First-principles data

NiAl in Pm-3m, shear displacement of 1/2[1-11] across the (110) slip plane
functional: r2SCAN
remark: not checked against measurements
unstable SFE with out-of-plane relaxation only: 941 mJ/m²
fractional slip displacement at the energy maximum, relaxed only along the plane normal: 0.6
peak restoring shear stress from the GSFE curve, normal-only relaxation: 10.57 GPa
GSFE at full slip (normal relaxation only): 793 mJ/m²

gas-phase dissociative electron attachment e⁻ + SiMeF → SiMe + F⁻
functional: ωB97M-V//ωB97X-D3(BJ)
remark: not checked against measurements
thermochemical threshold at 0 K: 3.05 eV

reaction Mo((CH3)3CNH)((CH3)3CN)(NH3)* → Mo((CH3)3CNH2)((CH3)3CN)(NH2)* on Mo/N-terminated β-Mo2N(001)
functional: harmonic transition-state theory on RPBE//rev-vdW-DF2
remark: the program warned about an electronic state; further bonds break past the saddle
log10 of the forward rate constant in s⁻¹ at 200 °C: 1.4
log10 of the forward rate constant in s⁻¹ at 300 °C: 3.3
log10 of the forward rate constant in s⁻¹ at 400 °C: 4.7
lg(k_rev/s⁻¹) at 300 °C: 2.9

reaction Mo((CH3)3CN)2(N(CH3)2)2* → Mo((CH3)3CN)2(N(CH3)2)* + N(CH3)2* on Mo(110)
functional: harmonic transition-state theory on r2SCAN+rVV10//rev-vdW-DF2
remark: the same calculation in rev-vdW-DF2 missed its lab check on barriers
log10 of the forward rate constant in s⁻¹ at 200 °C: 5.5
log10 of the forward rate constant in s⁻¹ at 300 °C: 6.8
log10 of the forward rate constant in s⁻¹ at 400 °C: 7.8
log10 of the reverse rate constant in s⁻¹ at 300 °C, per site at unit coverages: -4.5
log10 γ at 300 °C, γ = reaction probability per gas-surface collision: 0.0

amorphous-phase InGaZnO4, O atom (bonded to 2 In and 1 Ga; 3.68 Å from the defect) at interstitial H (charge +1; as a hydroxyl; nearest metals Zn at 2.4 Å, In at 2.7 Å, In at 2.9 Å, Zn at 2.9 Å and In at 2.9 Å)
functional: r2SCAN
remark: not checked against measurements; a learned potential made the glass; includes a lasting rearrangement of the glass; without the cell's charged background, about 0.2 eV higher per unit of positive charge; with the core hole its sign may differ
initial-state O 1s core-level shift (CLS) from the mean O binding energy in the defect-free film: -0.46 eV
change in the atom's initial-state O 1s binding energy on introducing the defect: 0.10 eV

reaction Ir(CH2CHCHCH2)Cp(g) + 81/8 O2(g) → Ir(s) + 9 CO2(g) + 13/4 H2(g) + 9/4 H2O(g)
functional: optB88-vdW//rev-vdW-DF2
remark: this method missed its lab check, putting depositions too far uphill
electronic energy of reaction: -42.85 eV
Gibbs free energy of reaction at 200 °C and 1 bar partial pressure of each gas: -44.85 eV
Gibbs free energy of reaction at 300 °C and 1 bar partial pressure of each gas: -45.21 eV
Gibbs free energy of reaction at 400 °C and 1 bar partial pressure of each gas: -45.59 eV

zincblende SiC, silicon–carbon divacancy (V_Si–V_C), charge-state-specific ground-state geometry
functional: DD-r2SCAN
remark: not checked against measurements
relaxation volume ΔV_rel of the 0 charge state: -1.3 Å3
biaxial strain coefficient of the formation energy, (001) plane, tensile strain positive, charge state q = 0: 26 meV/%
strain sensitivity of the defect formation energy under [110] uniaxial tensile stress, signed minimum over orientations (q = 0): -21 meV/%
strain derivative of the defect formation energy for uniaxial stress along [110] (tensile strain positive), charge state 0, maximum over defect orientations: 48 meV/%

the reaction cyclo[C(CH2CH3)CH2CH2CH2CH2]* → cyclo[C(CH2CH3)CH2CH2CH2CH]* + H* on Ru(10-15)
functional: rev-vdW-DF2
breaking C-H bond distance at the TS: 1.44 Å
ν_imag of the transition state (magnitude, slab frozen): 692 cm^-1
net Bader charge of the adsorbate at the transition state: -0.15 e
ΔE_ZPE‡ for the forward reaction: -0.09 eV

Ge-doped t-Hf0.25Zr0.75O2 (P42/nmc, 6.25% Ge on cation sites), fully relaxed, single Zr23Hf7Ge2O64 SQS
functional: HSE06 on r2SCAN+rVV10 geometries
remark: not checked against measurements
theoretical energy gap (counting any defect levels): 5.86 eV

WSe2/MoSe2/MoSe2 heterotrilayer (top to bottom) with stacking order AbA BaB AbA, registry given bottom first, anions in caps, strained to a shared lattice constant a
functional: HSE06 on r2SCAN+rVV10 geometries
remark: not checked against measurements
vacuum-aligned VBM at Γ (upper-side vacuum): -5.419 eV
VBM weight on layer 1 from the bottom: 12 %
VBM weight on layer 2 from the bottom: 52 %
VBM weight on layer 3 from the bottom: 36 %
CB edge position (0.56 of the way from the zone centre to K) vs. top vacuum level: -3.809 eV
proportion of the conduction-band-edge state localised in layer 1 from the bottom: 38 %

amorphous SiO2 on rutile SnO2(101), mean line of the regular O atoms inside the amorphous SiO2 in a stack
functional: HSE06 ΔSCF
remark: one small model of the interface; includes this model's interface dipole
core-level O 1s binding energy (from the valence band maximum of rutile SnO2, calibrated to one measured line): 528.77 eV

Cl-covered Si(001)-2×1, reaction SiH2(g) + Cl* → SiH2Cl* (insertion in a surface bond) at a surface Ge atom next to Si, 2.36 nm² cell
functional: ωB97M-V//r2SCAN+rVV10
remark: not checked against measurements; a higher saddle may lie on the way; a lower path may exist
forward reaction barrier from the adsorbed state: 1.10 eV
energy barrier of the reverse step: 2.49 eV